{"compound": "tetragonal La2ZrTiSi2 (lanthanum zirconium titanium silicide)", "space_group": "P-4m2", "method": "r²SCAN", "volume [Å³/atom]": 24}
{"compound": "tetragonal Bi2VSbO8", "space_group": "I-4", "system": "(1+1) SL", "method": "SevenNet-l3i5 (machine-learned potential)", "elastic Debye temperature [K]": 251.7}
{"compound": "monoclinic La-Ir-Al-Ga compound La2Ir2AlGa2", "space_group": "Cm", "method": "HSE06", "remark": "doubtful: it includes the strain energy of another functional's geometry", "formation energy [eV/atom]": -0.9}
{"compound": "cubic KCdF3", "space_group": "Pm-3m", "method": "BLYP+D3(BJ)", "theoretical band gap [eV]": 3.2}
{"compound": "monoclinic Ca2ZnCdP2 (calcium zinc cadmium phosphide)", "space_group": "Cm", "system": "(1+1) SL", "method": "PBEsol", "volume [Å³/atom]": 22}
{"compound": "Ca2SnPbAsP", "space_group": "P4mm", "system": "1 + 1 superlattice", "method": "LDA", "remark": "doubtful: it includes the strain energy of another functional's geometry", "formation energy [eV/atom]": -0.7}
{"compound": "hexagonal Ti4Ga2GeC", "space_group": "P-6m2", "system": "(2+2) SL", "method": "LDA", "density of states within about 0.4 eV of the Fermi level [states/eV per atom]": 0.687}
{"compound": "orthorhombic VMoGe4 (vanadium molybdenum germanide)", "space_group": "Cmme", "system": "(2+2) SL", "method": "LDA", "density of states within about 0.4 eV of the Fermi level [states/eV per atom]": 0.366}
{"compound": "tetragonal PdPtSi (palladium platinum silicide)", "space_group": "P4/nmm", "system": "(1+1) SL", "method": "r²SCAN", "theoretical band gap [eV]": 0.0}
{"compound": "tetragonal Ag2ScInS4 (silver scandium indium sulfide)", "space_group": "I-4", "system": "(1+1) SL", "method": "PET-MAD-S 1.6 (machine-learned potential)", "elastic Debye temperature [K]": 173.3}
{"compound": "KNaCu2TeSe", "space_group": "P3m1", "system": "1 + 1 superlattice", "method": "optB88-vdW", "formation energy [eV/atom]": -0.6}
{"compound": "β-MoGe2", "space_group": "I4/mmm", "method": "r²SCAN", "lattice constant a [Å]": 3.319, "lattice constant c [Å]": 8.190, "density [g/cm³]": 8.877, "mean distance to the nearest neighbour [Å]": 2.663, "mean distance from Mo to its 10 nearest neighbours [Å]": 2.710, "lab value": "a = 3.313, c = 8.195 Å (β, X-ray diffraction), density = 8.91 g/cm³ (β, MoSi2 type, calculated from X-ray cell)"}